First-principles data

tetragonal LiLuCl4 (I41/a, no. 88), +1.2% biaxial strain in the (100) plane; r2SCAN; strain-induced change in total energy: 1.562 meV atom⁻¹; mean in-plane normal stress in the tension-positive convention: 0.782 GPa
monoclinic Rb2K2AgAuP2 (Pm, no. 6), +1.5% biaxial strain in the (010) plane; r2SCAN; strain-induced change in total energy: 1.848 meV atom⁻¹; mean in-plane normal stress in the tension-positive convention: 0.667 GPa
epsilon-Au3In, +1.5% biaxial strain in the (001) plane; SOGGA (remark: doubtful); strain-induced change in total energy: 3.420 meV atom⁻¹
W2Ru7Co (P3m1), +6.75% shear strain between [1-100] and [0001]; PET-OMat-S (machine-learned potential); strain-induced change in total energy: 22.96 meV atom⁻¹; shear stress: 7.592 GPa
rhombohedral ordered Hg0.25Cd0.75Se0.5Te0.5 (R3m, no. 160), -1% biaxial strain in the (10-10) plane; r2SCAN; strain-induced change in total energy: 1.471 meV atom⁻¹; mean in-plane normal stress in the tension-positive convention: -0.647 GPa
stannite Cu2ZnGeSe4 (I-42m, no. 121), +1% biaxial strain in the (100) plane; LDA; strain-induced change in total energy: 1.093 meV atom⁻¹; mean in-plane normal stress in the tension-positive convention: 0.843 GPa
orthorhombic TiNbMo14 (Cmmm, no. 65), -1.5% uniaxial strain along [001]; PBEsol (remark: doubtful); strain-induced change in total energy: 3.377 meV atom⁻¹
monoclinic Ga3BP2Sb2 (Cm, no. 8), +1.5% shear strain between [100] and [010]; SevenNet-l3i5 (machine-learned potential); strain-induced change in total energy: 0.480 meV atom⁻¹; shear stress: 0.465 GPa
orthorhombic CdF2 (Pnma, no. 62), +2% biaxial strain in the (010) plane; PBEsol; strain-induced change in total energy: 4.118 meV atom⁻¹; mean in-plane normal stress in the tension-positive convention: 2.729 GPa
trigonal Ta2TiSiC4 (P3m1, no. 156), -1% biaxial strain in the (10-10) plane; MACE-MPA-0 (machine-learned potential); strain-induced change in total energy: 2.033 meV atom⁻¹; mean in-plane normal stress in the tension-positive convention: -2.550 GPa
InGa2AlAs4 (Pm), -0.75% uniaxial strain along [100]; PET-OMat-S (machine-learned potential); strain-induced change in total energy: 0.401 meV atom⁻¹; uniaxial stress (+ tensile, − compressive): -0.665 GPa
trigonal Sn5Ge10Pb (P3m1, no. 156), -1% biaxial strain in the (0001) plane; r2SCAN (remark: doubtful); strain-induced change in total energy: 2.377 meV atom⁻¹